Compound  Symmetry  Method  Calculated energy gap [eV]
wurtsalt ZnZrN2  P3m1, No. 156  HSE06  3.21
Ag1 F6 Na2 Tl1  R3, No. 146  DD-r²SCANH with spin-orbit coupling  6.26
Al1 Re2 Ti1  Fm-3m, No. 225  BEEF-vdW  0.00
Be1 Ca1 N2 Zn1  Fmmm, No. 69  HSE06  3.06